{"formula": "Si", "sg": "#227", "case": "periodically ordered alloy containing 1 Sn_Si per 16 Si lattice sites, Si₁₅Sn (F4̄3m), uncharged cell, stretched in the [111] direction with all other strains free to relax", "xc": "DFT-r2SCAN", "transverse strain (perpendicular to the load and to [1-10], at 1% tensile strain) [%]": -0.2, "transverse strain (perpendicular to the load and to [1-10], at 2.5% tensile strain) [%]": -0.4, "transverse strain (perpendicular to the load and to [1-10], at 5% tensile strain) [%]": -0.7, "transverse strain (perpendicular to the load and to [1-10], at 7.5% tensile strain) [%]": -1.0, "transverse strain (perpendicular to the load and to [1-10], at 10% tensile strain) [%]": -1.3, "transverse strain (perpendicular to the load and to [1-10], at 12.5% tensile strain) [%]": -1.5}
{"formula": "two-atom system of uncharged Ge and I in free space", "case": "spin-polarized (unrestricted), lowest state found", "xc": "scalar-relativistic r2SCAN", "expectation value of S² (0.3 Å apart)": 0.78, "expectation value of S² (0.35 Å apart)": 0.75, "expectation value of S² (0.4 Å apart)": 0.75, "expectation value of S² (0.45 Å apart)": 8.75, "expectation value of S² (0.5 Å apart)": 3.75, "expectation value of S² (0.6 Å apart)": 3.76}
{"formula": "amorphous InGaZnO4 with 6.9 OH per nm²", "case": "surface Ga atom (bonded to 4 O; 4.7 Å below the adsorbate-free surface's top heavy atom) beside the adsorbed product of the step O-Mg(C5H5)* + H2O → O-Mg(OH)* + CpH (earlier: MgCp2 binds at O-H and loses Cp as CpH), coverage 0.86 per nm²", "xc": "HSE06 ΔSCF on r2SCAN+rVV10 geometries", "remark": "its lab check passed, but had no case like this; one small patch, and a learned potential made the glass; the surface is metastable, as it has a lower form; its calibration, in a metal, may not carry over; the product may have lower forms", "core-level Ga 2p3/2 binding energy (from the vacuum level of the adsorbate-free surface, calibrated to one measured line) [eV]": 1121.63}
{"formula": "pristine β-Si₃N₄(0001)", "case": "C atom (in CH3; bonded to 3 H, and to Si of the surface; one of 3 alike) of reacted InMe3 (split into In (on N) and 3 × CH3 (on Si)), adsorbed at an areal density of 0.67/nm²", "xc": "HSE06 ΔSCF on r2SCAN+rVV10 geometries", "remark": "not checked against measurements; the surface is metastable, as it has a lower form; other products may be lower", "core-level C 1s binding-energy shift (relative to C bonded to 3 H and In in gaseous InMe3) [eV]": 0.13}
{"formula": "antipolar o-HfO₂ (010) film (Pbca, freestanding, 6 cation layers thick)", "case": "orientation given for a 10.0 × 5.2 × 5.0 Å bulk cell, each surface carrying 5 adsorbed H₂O per 50 Å²", "xc": "one-shot HSE06 on r2SCAN+rVV10 orbitals and geometries", "remark": "not checked against measurements; some molecules are loosely bound and turn easily; sensitive to the arrangement of H", "change in ionisation energy from the bare film (from the bulk band edge, mean of both faces) [eV]": -3.34}
{"formula": "L12 Al3Lu(111) under a thin melt-quenched Al2O3 layer", "case": "layer of 50 atoms per nm², mean of 2 samples, 120 Å² surface cell", "xc": "DFT-r2SCAN", "remark": "not checked against measurements; a learned potential made the layer", "fraction of reflected electrons that keep their in-plane wavevector": 0.33, "fraction of electrons reflected into another band": 0.43}
{"formula": "SiMe3(OEt) adsorbed on bare α-MoO3(010)", "case": "molecular adsorption, coverage 0.77 nm⁻²", "xc": "r2SCAN+rVV10", "remark": "the gap nearly closes, so it's sensitive to the cell and method; at best metastable, as a reacted form is lower in r2SCAN+rVV10", "shortest nonbonded distance from adsorbate H to surface O [Å]": 2.63}
{"formula": "an O vacancy near the interface of amorphous Al2O3 on bixbyite In2O3(001)", "case": "7.3 Å into the bixbyite In2O3 from interface 1, total charge +1, reaction: H in the O vacancy → the vacancy + H on a nearby anion", "xc": "DFT-r2SCAN", "remark": "one path at one site in one model; not checked against measurements", "forward barrier [eV]": 1.64, "reverse barrier [eV]": 0.70, "reaction energy (final less initial state) [eV]": 0.94}
{"formula": "bare Cu(111) surface", "case": "reaction MoCl5 → MoCl4* + Cl* at a full inhibitor layer of 3-hexyne (bound by hexyne → C6H9* + ½ H2; 2.7 per nm²), less one molecule per cell,, supercell area of 1.48 nm²", "xc": "r2SCAN+rVV10", "remark": "not checked against measurements; the inhibitors move aside, over an unknown barrier", "reaction energy (from the separated reactants to the adsorbed products) [eV]": -3.59}
{"formula": "cubic SiC (3C, F-43m) with 6.25% of the silicon atoms replaced by nitrogen (3.0×10²¹ cm⁻³)", "case": "neutral dopants in a periodic supercell, lattice constants fixed at the undoped r2SCAN values, 3m site symmetry, without SOC", "xc": "LAK on r2SCAN geometries", "remark": "not checked against measurements; the valence band edge is ill-defined", "calculated mean energy of the majority-spin impurity band in the gap (above the valence band edge) [eV]": 1.17, "calculated bottom of the majority-spin impurity band in the gap (above the valence band edge) [eV]": 0.81, "calculated top of the majority-spin impurity band in the gap (above the valence band edge) [eV]": 1.41, "filling of the majority-spin impurity band in the gap [%]": 100, "share on N of the majority-spin impurity band in the gap [%]": 36, "share on N's neighbors of the majority-spin impurity band in the gap [%]": 34}
{"formula": "amorphous gallium-zinc oxide (1:2 Ga:Zn)", "case": "11 O atoms (those within 4 Å of the defect) at an O vacancy (charge 0; the missing O was bonded to 2 Ga and 2 Zn; nearest metals Ga at 1.6 Å, Ga at 1.7 Å, Zn at 2.6 Å, Zn at 2.8 Å and Zn at 3.3 Å)", "xc": "DFT-r2SCAN", "remark": "not checked against measurements; a learned potential made the glass; includes a lasting rearrangement of the glass", "mean initial-state O 1s binding-energy shift (relative to the same atoms without the defect) [eV]": -0.09}
{"formula": "(101) surface of α-cristobalite SiO₂ with a single-silanol density of 4.9 nm⁻²", "case": "Br atom (in Br2HHfS; bonded to Hf; one of 2 alike) of the adsorbed product of the step O-HfBr3* + H2S → O-HfBr2(SH)* + HBr (earlier: HfBr4 binds at O-H and loses Br as HBr), adsorbed at an areal density of 0.61/nm²", "xc": "r2SCAN ΔSCF on r2SCAN+rVV10 geometries", "remark": "its lab check passed, but had no case like this; the product may have lower forms", "core-level Br 3d5/2 binding energy (from the vacuum level of the adsorbate-free surface, calibrated to one measured line) [eV]": 74.82}
{"formula": "amorphous In-Ga-Zn oxide (In:Ga:Zn = 3:1:2)", "case": "O atom (neighbours Zn at 1.87 Å (which has 3 O), Zn at 1.97 Å (4 O), In at 2.14 Å (6 O); 3.0 Å from the defect) at an O vacancy (charge +1; the missing O was bonded to 1 In, 1 Ga and 2 Zn; nearest metals Ga at 2.0 Å, Zn at 2.1 Å, Zn at 2.3 Å, In at 2.6 Å and Ga at 3.3 Å)", "xc": "HSE06 on r2SCAN geometries", "remark": "not checked against measurements; a learned potential made the glass; this form is never the stable one in HSE06", "isotropic ¹⁷O hyperfine coupling [MHz]": -12.6, "principal ¹⁷O hyperfine value (smallest in size) [MHz]": -7.8, "principal ¹⁷O hyperfine value (middle in size) [MHz]": -7.9, "principal ¹⁷O hyperfine value (largest in size) [MHz]": -22.0}
{"formula": "Sn_O point defect in suspended monolayer SnO", "xc": "rev-vdW-DF2", "remark": "a further charge may be stable", "most stable charge with Fermi level in mid gap [e]": 0.00}
{"formula": "Al/Sb co-substituted anatase TiO₂ with 1 Al and 1 Sb on the Ti sublattice per 8 f.u.", "case": "space group P4̄2m, lowest-energy configuration sampled, fully relaxed at zero pressure", "xc": "HSE06 on r2SCAN+rVV10 geometries", "remark": "not checked against measurements", "calculated band gap [eV]": 3.7}
{"formula": "polar o-phase (Pca21) Hf₀.₅Zr₀.₅O₂ (100) film with 4 layers of metal ions and vacuum on both sides", "case": "bare slab with optimized in-plane lattice, c as the polar axis, Hf planes alternating with Zr planes, areas and positive/negative faces defined as cut", "xc": "HSE06 on r2SCAN+rVV10 geometries", "remark": "not checked against measurements", "energy of the crystal that it was cut from relative to the bulk monoclinic (P21/c) phase [meV per cation]": 66.5}